Calculated properties

hexagonal tantalum disilicide, -0.75% equibiaxial strain in (0001); r²SCAN; lattice constant a: 4.747 Å; lattice constant c: 6.573 Å; density: 9.209 g/cm³; mean distance to the nearest neighbour: 2.567 Å; shortest distance from Ta to its first shell of neighbours: 2.603 Å; longest distance from Ta to its first shell of neighbours: 2.808 Å; vs experimental value: unstrained TaSi2 (CrSi2 type, P6222): a = 4.773, c = 6.552 Å; unstrained TaSi2 (hexagonal, P6222): density 9.07 g/cm³ (X-ray density)
La4IrO7 in C2/m, at 8 GPa; r²SCAN; lattice constant a: 13.44 Å; lattice constant b: 3.910 Å; lattice constant c: 9.213 Å; density: 8.130 g/cm³; mean distance to the nearest neighbour: 2.194 Å; shortest distance from O to its first shell of neighbours: 1.955 Å
Hf3Zr3GaBi2 in P-62m, +4.5% biaxial strain in the (11-20) plane; r²SCAN; lattice constant a: 7.824 Å; lattice constant c: 4.167 Å; density: 10.15 g/cm³; mean distance to the nearest neighbour: 2.873 Å; shortest distance from Hf to its first shell of neighbours: 2.724 Å; longest distance from Hf to its first shell of neighbours: 3.678 Å
YNiGe2 in Cmcm, +2% equibiaxial strain in (010); r²SCAN; lattice constant a: 4.184 Å; lattice constant b: 16.33 Å; lattice constant c: 4.188 Å; density: 6.798 g/cm³; mean distance to the nearest neighbour: 2.509 Å; shortest distance from Ge to its first shell of neighbours: 2.279 Å
MgPb3S2SeTe in I4mm, -0.8% [110] uniaxial strain; r²SCAN; lattice constant a: 5.990 Å; lattice constant c: 25.14 Å; density: 6.749 g/cm³; mean distance to the nearest neighbour: 2.770 Å; shortest distance from Mg to its first shell of neighbours: 2.465 Å; longest distance from Mg to its first shell of neighbours: 2.579 Å
ZnV2O6 in Amm2; HSE06; lattice constant a: 5.144 Å; lattice constant b: 5.424 Å; lattice constant c: 9.700 Å; density: 3.230 g/cm³; mean distance to the nearest neighbour: 1.742 Å; vs experimental value: ZnV2O6 (C2): density 4350 kg/m³
Hf4BC3 in Pm-3m, +2.4% [111] uniaxial strain; r²SCAN; lattice constant a: 4.698 Å; density: 12.19 g/cm³; mean distance to the nearest neighbour: 2.349 Å; shortest distance from Hf to its first shell of neighbours: 2.349 Å; longest distance from Hf to its first shell of neighbours: 2.349 Å; mean transverse strain: -0.510 %
ordered GaTe0.5Se0.5 in Ima2, +1.5% equibiaxial strain in (001); HSE06; lattice constant a: 6.563 Å; lattice constant b: 8.115 Å; lattice constant c: 7.942 Å; density: 5.434 g/cm³; mean distance to the nearest neighbour: 2.702 Å; shortest distance from Se to its first shell of neighbours: 2.441 Å
Ba2BiTaO6 in R-3; HSE06; lattice constant a: 6.079 Å; lattice constant c: 14.70 Å; density: 8.057 g/cm³; mean distance to the nearest neighbour: 2.172 Å; shortest distance from O to its first shell of neighbours: 1.993 Å; longest distance from O to its first shell of neighbours: 1.993 Å
Hf2Nb2WC5 in R3m, at 6 GPa; r²SCAN; lattice constant a: 3.171 Å; lattice constant c: 77.64 Å; density: 11.59 g/cm³; mean distance to the nearest neighbour: 2.229 Å; shortest distance from Nb to its first shell of neighbours: 2.214 Å; longest distance from Nb to its first shell of neighbours: 2.255 Å
Fe3CoPd2Ni6 in P4mm, +1.5% equibiaxial strain in (110); r²SCAN; lattice constant a: 3.639 Å; lattice constant c: 10.83 Å; density: 9.170 g/cm³; mean distance to the nearest neighbour: 2.507 Å; shortest distance from Pd to its first shell of neighbours: 2.542 Å; longest distance from Pd to its first shell of neighbours: 2.699 Å
F (fluorine) in Fmmm, at a pressure of 2 GPa; HSE06+D3; lattice constant a: 3.031 Å; lattice constant b: 4.965 Å; lattice constant c: 7.006 Å; density: 2.394 g/cm³; mean distance to the nearest neighbour: 1.388 Å; shortest distance from F to its first shell of neighbours: 1.388 Å; vs experimental value: F2 (solid) at ambient pressure: density 1.9 g/cm³